DFT results

formula; system; theory; calculated widest gap near the Fermi level [eV]; calculated gap between filled and empty levels [eV]
4H-GeC; neutral Cu at an interstitial site (Cu(i)), 32-atom cell; GFN1-xTB (tight binding); 2.303; 0.000